DFT results

| formula | symmetry | case | functional | remark | γ_surf [J/m2] |
|---|---|---|---|---|---|
| cubic LiTl(110) surface | Pm-3m | 7.2 Å film | GGA-PBEsol | - | 0.6 |
| hexagonal Fe7Co(11-20) surface | P-6m2 | 3.6 Å film | GGA-PBEsol | doubtful: the cells may differ in a second way, such as a distortion that only some of them made, so their differences needn't come from the stated change | 3.0 |
| MgZn3Se3Te | P3m1 | (11-20) surface, 8.2 Å film | PET-OMAD-S (machine-learned potential) | - | 0.3 |
| tetragonal Ta3VW4(110) surface | P4/mmm | 11.2 Å film | r²SCAN+D3(BJ)-ATM+SOC | doubtful: it includes the strain energy of another functional's geometry | 3.3 |
| hexagonal Y2ScGa6(10-10) surface | P6/mmm | 6.3 Å film | LDA | doubtful: it includes the strain energy of another functional's geometry | 1.4 |
| tetragonal BaMn2Bi2(100) surface | I4/mmm | 4.5 Å film | GGA-PBEsol | not the ground state | 0.7 |
| orthorhombic In2CrTeO8(010) surface | Cmmm | 10.3 Å film | MS0 | doubtful: it includes the strain energy of another functional's geometry | 0.6 |
| tetragonal PdZn3(100) surface | I4/mmm | 5.5 Å film | r²SCAN | - | 1.4 |
| monoclinic HfNbNiSi2(010) surface | C2/m | 3.8 Å film | r²SCAN | - | 2.4 |
| tetragonal TaPd2Zn(110) surface | P4/mmm | 8.0 Å film | HSE | doubtful: it includes the strain energy of another functional's geometry | 2.0 |
| hexagonal Hf2S (dihafnium sulfide) | P63/mmc | (11-20) slab, 5.0 Å film | PET-OMat-S (machine-learned potential) | - | 1.7 |
| MgGa2SiAs4 | I-42m | (100) surface, 5.8 Å film | r²SCAN | - | 1.0 |